Calculations on orthorhombic Ba4Ti3O10 (Fmm2) with HSE yield an ε_∞ of 4.61, a refractive index n of 2.15, a birefringence of 0.053, a reflectance in the transparent region below the gap of 0.133 and an electronic part of the polarisability (α_el) of 31.0 Å³ per formula unit. Calculations on rhombohedral Ba3CaRhO6 (R-3c) with HSE yield an ε_∞ of 4.49, a refractive index n of 2.12, a birefringence of 0.030, a reflectance in the transparent region below the gap of 0.129 and an electronic part of the polarisability (α_el) of 22.7 Å³ per formula unit. Experiment gives K2Ca(SO4)2·H2O (P21/m) a size of the birefringence of 0.017 (syngenite). Calculations on K2Ca(SO4)2·H2O (P21/m) with r²SCAN yield an ε_∞ of 2.34, an ionic contribution to the dielectric constant of 3.96, a refractive index n of 1.53, a birefringence of 0.017, a reflectance in the transparent region below the gap of 0.044 and an electronic part of the polarisability (α_el) of 15.4 Å³ per formula unit. Calculations on monoclinic InTeBr (P21/c) with r2SCAN and r2SCAN+rVV10 yield an ε_∞ of 5.80, an ionic contribution to the dielectric constant of 4.51, a refractive index n of 2.41, a birefringence of 0.388, a reflectance in the transparent region below the gap of 0.171 and an electronic part of the polarisability (α_el) of 15.3 Å³ per formula unit. With r²SCAN, we obtain for BaV2O6 (P21/c) an ε_∞ of 4.93, an ionic contribution to the dielectric constant of 32.1, a refractive index n of 2.22, a birefringence of 0.405, a reflectance in the transparent region below the gap of 0.144 and an electronic part of the polarisability (α_el) of 16.2 Å³ per formula unit. Calculations on rhombohedral Sr6HoSc(BO3)6 (R-3) with HSE yield an ε_∞ of 2.97, a refractive index n of 1.72, a birefringence of 0.028, a reflectance in the transparent region below the gap of 0.071 and an electronic part of the polarisability (α_el) of 37.9 Å³ per formula unit. With HSE, we obtain for orthorhombic BaMgO2 (Cmcm) an ε_∞ of 3.45, a refractive index n of 1.86, a birefringence of 0.019, a reflectance in the transparent region below the gap of 0.090 and an electronic part of the polarisability (α_el) of 6.76 Å³ per formula unit. With r²SCAN, we obtain for monoclinic MgZn7O8 (Cm) an ε_∞ of 4.06, an ionic contribution to the dielectric constant of 4.45, a refractive index n of 2.01, a birefringence of 0.015, a reflectance in the transparent region below the gap of 0.113 and an electronic part of the polarisability (α_el) of 22.8 Å³ per formula unit. Measurements on CdCr2Se4 (Fd-3m) find an electronic permittivity of 9 (spinel, 300 K) and a refractive index of 3.02 (spinel, 298 K). Calculations on spinel CdCr2Se4 (Fd-3m) with r2SCAN and HSE06 yield an ε_∞ of 8.77, an ionic contribution to the dielectric constant of 2.58, a refractive index n of 2.96, a birefringence of 0.000, a reflectance in the transparent region below the gap of 0.245 and an electronic part of the polarisability (α_el) of 27.2 Å³ per formula unit. Calculations on monoclinic Sr2La2CoFeO8 (Pm) with r2SCAN+U and PBEsol+U (remark: has imaginary modes) yield an ε_∞ of 9.32, a refractive index n of 3.05, a birefringence of 0.972, a reflectance in the transparent region below the gap of 0.257, an electronic part of the polarisability (α_el) of 32.8 Å³ per formula unit and a largest ω_LO among the polar modes of 686 cm⁻¹. With HSE, we obtain for ZnNiFeF6 (P42nm) an ε_∞ of 2.38, a refractive index n of 1.54, a birefringence of 0.027, a reflectance in the transparent region below the gap of 0.046 and an electronic part of the polarisability (α_el) of 7.87 Å³ per formula unit. Calculations on monoclinic LaAg2BiS4 (P2/m) with HSE yield an ε_∞ of 9.48, a refractive index n of 3.08, a birefringence of 0.349, a reflectance in the transparent region below the gap of 0.260 and an electronic part of the polarisability (α_el) of 32.3 Å³ per formula unit. Calculations on rhombohedral Ni2ScAsO6 (R3) with HSE yield an ε_∞ of 4.26, a refractive index n of 2.06, a birefringence of 0.016, a reflectance in the transparent region below the gap of 0.121 and an electronic part of the polarisability (α_el) of 12.5 Å³ per formula unit. Calculations on orthorhombic PtP2O6 (Pmna) with HSE yield an ε_∞ of 2.87, a refractive index n of 1.69, a birefringence of 0.164, a reflectance in the transparent region below the gap of 0.066 and an electronic part of the polarisability (α_el) of 11.2 Å³ per formula unit. With r2SCAN and r2SCAN+rVV10, we obtain for orthorhombic K2AuSb (Cmcm) an ε_∞ of 6.99, an ionic contribution to the dielectric constant of 4.74, a refractive index n of 2.64, a birefringence of 0.735, a reflectance in the transparent region below the gap of 0.203 and an electronic part of the polarisability (α_el) of 20.9 Å³ per formula unit. With r2SCAN+U and HSE06, we obtain for CsFeMo2O8 (P-3) an ε_∞ of 3.20, an ionic contribution to the dielectric constant of 4.95, a refractive index n of 1.79, a birefringence of 0.096, a reflectance in the transparent region below the gap of 0.080 and an electronic part of the polarisability (α_el) of 22.3 Å³ per formula unit. Calculations on cubic MgCoCr4O8 (F-43m) with r2SCAN+U and HSE06 yield an ε_∞ of 4.32, an ionic contribution to the dielectric constant of 4.77, a refractive index n of 2.08, a birefringence of 0.000, a reflectance in the transparent region below the gap of 0.123 and an electronic part of the polarisability (α_el) of 18.2 Å³ per formula unit. With r2SCAN+U and HSE06, we obtain for monoclinic ZrVO4 (P21/c) (remark: has imaginary modes) an ε_∞ of 5.79, a refractive index n of 2.41, a birefringence of 0.074, a reflectance in the transparent region below the gap of 0.171, an electronic part of the polarisability (α_el) of 9.95 Å³ per formula unit and a largest ω_LO among the polar modes of 828 cm⁻¹. With r²SCAN, we obtain for Sr2IrNbO6 (C2/m) an ε_∞ of 6.61, an ionic contribution to the dielectric constant of 15.5, a refractive index n of 2.57, a birefringence of 0.016, a reflectance in the transparent region below the gap of 0.194 and an electronic part of the polarisability (α_el) of 19.6 Å³ per formula unit. With r²SCAN, we obtain for hexagonal Tb3CuSiS7 (P63) an ε_∞ of 6.90, an ionic contribution to the dielectric constant of 8.19, a refractive index n of 2.63, a birefringence of 0.063, a reflectance in the transparent region below the gap of 0.201 and an electronic part of the polarisability (α_el) of 38.3 Å³ per formula unit. As measured, GaS (P63/mmc) has a refractive index of 2.715 (at 633 nm). As measured, GaS (hexagonal, P63/mmc) has an electronic permittivity of 5.3 (along c). With r2SCAN and r2SCAN+rVV10, we obtain for GaS (R-3m) an ε_∞ of 5.85, an ionic contribution to the dielectric constant of 2.29, a refractive index n of 2.42, a birefringence of 0.294, a reflectance in the transparent region below the gap of 0.172 and an electronic part of the polarisability (α_el) of 6.37 Å³ per formula unit. With HSE, we obtain for CaB2O4(I) an ε_∞ of 2.64, a refractive index n of 1.62, a birefringence of 0.129, a reflectance in the transparent region below the gap of 0.057 and an electronic part of the polarisability (α_el) of 6.49 Å³ per formula unit. With r2SCAN+U and HSE06, we obtain for triclinic MgW4O12 (P1) an ε_∞ of 10.5, an ionic contribution to the dielectric constant of 28.7, a refractive index n of 3.24, a birefringence of 0.574, a reflectance in the transparent region below the gap of 0.279 and an electronic part of the polarisability (α_el) of 37.6 Å³ per formula unit. With r2SCAN and r2SCAN+rVV10, we obtain for monoclinic Sn(BF4)F (Cc) an ε_∞ of 2.42, an ionic contribution to the dielectric constant of 8.55, a refractive index n of 1.56, a birefringence of 0.047, a reflectance in the transparent region below the gap of 0.047 and an electronic part of the polarisability (α_el) of 7.50 Å³ per formula unit. Calculations on monoclinic K3Ho(PO4)2 (P21/m) with HSE yield an ε_∞ of 2.62, a refractive index n of 1.62, a birefringence of 0.038, a reflectance in the transparent region below the gap of 0.056 and an electronic part of the polarisability (α_el) of 16.1 Å³ per formula unit. Calculations on rhombohedral Sr4NiO6 (R-3c) with r2SCAN+U yield an ε_∞ of 4.80, an ionic contribution to the dielectric constant of 10.4, a refractive index n of 2.19, a birefringence of 0.029, a reflectance in the transparent region below the gap of 0.139 and an electronic part of the polarisability (α_el) of 20.9 Å³ per formula unit. Calculations on orthorhombic MnAl2WO8 (Cmmm) with HSE yield an ε_∞ of 5.05, a refractive index n of 2.25, a birefringence of 0.463, a reflectance in the transparent region below the gap of 0.147 and an electronic part of the polarisability (α_el) of 15.8 Å³ per formula unit. Calculations on orthorhombic Ca2FeGaO5 (Pnma) with r2SCAN+U and HSE06 yield an ε_∞ of 3.92, an ionic contribution to the dielectric constant of 11.8, a refractive index n of 1.98, a birefringence of 0.083, a reflectance in the transparent region below the gap of 0.108 and an electronic part of the polarisability (α_el) of 13.0 Å³ per formula unit. Calculations on monoclinic InCr5S8 (C2/m) with HSE yield an ε_∞ of 9.21, a refractive index n of 3.03, a birefringence of 0.275, a reflectance in the transparent region below the gap of 0.254 and an electronic part of the polarisability (α_el) of 45.1 Å³ per formula unit. Calculations on monoclinic Ag5Bi2F12 (C2/m) with HSE yield an ε_∞ of 4.24, a refractive index n of 2.06, a birefringence of 0.519, a reflectance in the transparent region below the gap of 0.120 and an electronic part of the polarisability (α_el) of 33.9 Å³ per formula unit. Calculations on monoclinic ScSb3S6 (P21/m) with r2SCAN and r2SCAN+rVV10 yield an ε_∞ of 9.85, an ionic contribution to the dielectric constant of 29.0, a refractive index n of 3.14, a birefringence of 0.386, a reflectance in the transparent region below the gap of 0.267 and an electronic part of the polarisability (α_el) of 41.7 Å³ per formula unit. With r²SCAN, we obtain for rhombohedral YIn(BO3)2 (R-3) an ε_∞ of 3.30, an ionic contribution to the dielectric constant of 7.80, a refractive index n of 1.82, a birefringence of 0.091, a reflectance in the transparent region below the gap of 0.084 and an electronic part of the polarisability (α_el) of 11.6 Å³ per formula unit.